First-principles data

Calculations on the band of the symmetric Si-Cl stretch of Cl bonded to Si (one mode per cell) at the reacting site after the step O-SiMe3* + SiCl4 → O-SiCl3* + SiMe3Cl (earlier: SiMe3(NMe2) binds at O-H and loses NMe2 as HNMe2) on Q³ α-cristobalite SiO2(101) surface (4.9 SiOH nm⁻²) (A_cell = 1.6 nm²) with r²SCAN+rVV10 (remark: the product may have lower forms) yield a bond length averaged over the stretching bonds of 2.025 Å and a Cartesian harmonic force constant k coupling the two atoms along their bond of 15.7 eV/Å². Calculations on Bi_Ta in a-TaB2 (unweighted average over sites) with r²SCAN (remark: not checked against measurements; a learned potential made the glass; some hops differ from the host atom's; sites were chosen for an easy hop of the host's atom) yield an attractive interaction energy with a neighbouring Ta vacancy (negative if repulsive) of 0.82 eV. With RPBE ΔSCF on r²SCAN+rVV10 geometries, we obtain for a C atom (in CO; bonded to O, and to 3 Ti of the surface) of reacted Mo(CO)6 (split into C4MoO4 (on Ti), C (on Ti), O (on Ti) and CO (on Ti)) on clean Ti(0001) (0.84 nm⁻² coverage) (remark: its lab check passed, but had no case like this; other products may be lower) a C 1s binding energy (referenced to the Fermi level, calibrated to one measured line) of 283.70 eV. Calculations on the reaction Al-O + HCl → Al-Cl + H-O of one molecule with one Al-O bond in amorphous LaAlO3 (at one 1.74 Å bond picked for a low transition state, with the attacked Al bonded to 4 O, and the leaving O to 2 Al and 1 La at angles of 114° and 139° to the bond) with r²SCAN+rVV10 (remark: a learned potential made the glass; other bonds change too; the molecule falls apart with no barrier; the attacked bond doesn't fully break) yield a zero-point energy correction to the reaction energy (relative to the free gas and the empty glass) of 0.16 eV.